With DD-PBE0, we obtain for hydrogen interstitial in melt-quenched amorphous InGaZnO₄ (270 K/ps) (168-atom sample no. 6, Fermi level at the conduction band minimum, against ½H2) (remark: a learned potential made the glass; not checked against measurements; includes a lasting rearrangement of the glass) a minimum E_form over sites (q = -1, hydroxyl next to 2 trapped electrons) of -0.84 eV.